Within hybrid DFT (HSE06), tetragonal AgAlS2(101) with a tetragonal ZnSiAs2(101) overlayer (remark: this method missed its lab check) is found to have a valence band discontinuity ΔE_v (positive if higher in ZnSiAs2) of 0.93 eV and a conduction band discontinuity ΔE_c (positive if higher in ZnSiAs2) of -0.56 eV.
Measurements on the interface of Ge with GeO2 find a valence band offset of 3.8 eV (Ge's edge is the higher) and a conduction band offset of 0.6 eV (GeO2's edge is the higher). Within r2SCAN+rVV10 with HSE06 band edges, tetragonal GeO2(100) with a cubic Ge(100) overlayer is found to have a valence band discontinuity ΔE_v (positive if higher in Ge) of 3.32 eV and a conduction band discontinuity ΔE_c (positive if higher in Ge) of 0.24 eV.